DFT results

Formula & Symmetry & Theory & Remark & Magnetic moment [μB/atom] \\
\hline
monoclinic KAsP$_{2}$O$_{8}$ & C2/m, no. 12 & r²SCAN & - & 0.00 \\
Na2BaH3I & I4mm & rev-vdW-DF2 & - & 0.00 \\
tetragonal PbBeF$_{4}$ & I$\bar{4}$2m, no. 121 & r2SCAN+rVV10 & - & 0.00 \\
cubic FeNiBeSi & F$\bar{4}$3m, no. 216 & r²SCAN & - & 0.00 \\
CuHgSeI & Pna21 & r2SCAN+rVV10 & - & 0.00 \\
rhombohedral Na$_{2}$Ag$_{2}$Sn & R$\bar{3}$m, no. 166 & r²SCAN & - & 0.00 \\
BiTaBr2F6 & C2 & r2SCAN+rVV10 & - & 0.00 \\
monoclinic Li$_{7}$Cr$_{2}$O$_{6}$F$_{3}$ & C2/m, no. 12 & r²SCAN & - & 0.00 \\
cubic LiTb$_{3}$GeTe$_{3}$ & Pm$\bar{3}$m, no. 221 & r²SCAN & 4f moments left out & 0.00 \\
rhombohedral Nd$_{4}$Ti$_{3}$O$_{12}$ & R$\bar{3}$, no. 148 & GGA-PBEsol & 4f moments left out & 0.00 \\
elpasolite-type K2NaGaF6 & Fm-3m & r2SCAN+rVV10 & - & 0.00 \\
tetragonal TiPd$_{3}$Cd$_{2}$H & P4/mmm, no. 123 & r²SCAN & - & 0.16 \\